DFT results

r2SCAN+rVV10 gives the (110) surface of NiRu (space group P4/mmm) (7.2 Å film) an E_vac − EF of 5.04 eV.

PBEsol gives Co3Ge2 (space group P-6m2) an average volume per atom of 12.5 Å³/atom.

HSE06@PBE gives the (100) face of theta-Al2O3 (5.7 Å slab) an ionization potential of 8.36 eV.

PBEsol predicts that a neutral C vacancy in Si2COS (space group Cc) (30-atom cell, from the pure elements) has a formation energy E_f of 1.61 eV.